Calculated properties

## amorphous InGaZnO4, Ga atom (neighbours O at 1.86, 1.88 and 1.89 Å; H at 1.56 Å; nearest metal Ga at 3.05 Å; 1.56 Å from the defect) at an O vacancy holding two H (charge +1; as one H on metal and a hydroxyl; the missing O was bonded to 1 In and 2 Ga; nearest metals Ga at 2.0 Å, Ga at 2.2 Å, In at 2.3 Å, Zn at 2.9 Å and Zn at 3.0 Å)
LAK on r2SCAN geometries results
remark: a learned potential made the glass; it may ionize in a larger cell; this form is never the stable one in HSE06
l = 0 component of the spin population in the atom's PAW augmentation sphere: 0.009 electrons
p spin population ρp inside the atom's PAW sphere: 0.011 electrons
on-site d spin population (PAW sphere): 0.001 electrons

## α-cristobalite SiO2(101) surface with a coverage of 4.9 F/nm², etch step (*O)3SiF + CHF3(g) → (*O)2SiF2 + *OCHF2 (CHF3 breaking the Si-O back bond), cell area 1.63 nm²
r2SCAN+rVV10 results
bond length d_Si–F in the product for the bond formed in the reaction: 1.57 Å
bond length d_O–C in the product for the bond formed in the reaction: 1.37 Å